DFT results

CrMoN2 [P4/mmm]; DFT (PBE) (remark: doubtful); mass per unit volume 7.582 g/cc; mean nearest-neighbour distance 2.117 angstrom; a-axis length 3.017 angstrom; unit cell dimension c 4.234 angstrom; average of the 6 shortest interatomic distances from the Mo site 2.128 angstrom
Pb2ZnO3 [P4mm, tetragonal]; rev-vdW-DF2; mass per unit volume 8.139 g/cc; mean nearest-neighbour distance 2.187 angstrom; a-axis length 4.007 angstrom; average of the 4 shortest interatomic distances from the Pb site 2.347 angstrom
TaVS5 [Pm], at 3 GPa; DFT (PBE); mass per unit volume 4.621 g/cc; mean nearest-neighbour distance 2.291 angstrom; smallest first-neighbour distance of tantalum 2.347 angstrom; longest Ta–neighbour distance in the first coordination sphere 2.698 angstrom; change in cell volume -9.851 %
HfTa2NbC4 [R3m, rhombohedral]; DFT (PBEsol); mass per unit volume 12.57 g/cc; mean nearest-neighbour distance 2.231 angstrom; a-axis length 3.167 angstrom; unit cell dimension c 31.08 angstrom; average of the 6 shortest interatomic distances from the Nb site 2.235 angstrom